single F adatom on clean α-Al$_{2}$O$_{3}$(0001) by r2SCAN+rVV10 → adatom–O bond length (shortest) at the lowest-barrier diffusion transition state 2.05 Å, elevation above the unadsorbed surface's outermost atom at the activated state of the easiest hop 1.69 Å, QTAIM (Bader) charge at the saddle point of the lowest-barrier hop -0.43 e, adatom spin moment magnitude (Hirshfeld) at the lowest-barrier hopping saddle point 0.56 μ_B
single Rh adatom on bare wurtzite ZnO(10-10) by r2SCAN+rVV10 → adatom–O bond length (shortest) at the lowest-barrier diffusion transition state 1.99 Å, elevation above the unadsorbed surface's outermost atom at the activated state of the easiest hop 1.81 Å, QTAIM (Bader) charge at the saddle point of the lowest-barrier hop 0.16 e, adatom spin moment magnitude (Hirshfeld) at the lowest-barrier hopping saddle point 1.07 μ_B
isolated Cu adatom on Cu(111) with 0.25 ML O by r2SCAN+rVV10 (remark: the added element's arrangement is assumed) → adatom–O bond length (shortest) at the lowest-barrier diffusion transition state 1.95 Å, elevation above the unadsorbed surface's outermost atom at the activated state of the easiest hop 0.77 Å, QTAIM (Bader) charge at the saddle point of the lowest-barrier hop 0.46 e, adatom spin moment magnitude (Hirshfeld) at the lowest-barrier hopping saddle point 0.00 μ_B
single Ti adatom on TiN(111) with 1 ML of O occupying the sites of the next N layer by r2SCAN+rVV10 (remark: an idealized termination) → adatom–O bond length (shortest) at the lowest-barrier diffusion transition state 1.90 Å, elevation above the unadsorbed surface's outermost atom at the activated state of the easiest hop 1.34 Å, QTAIM (Bader) charge at the saddle point of the lowest-barrier hop 1.47 e, adatom spin moment magnitude (Hirshfeld) at the lowest-barrier hopping saddle point 1.65 μ_B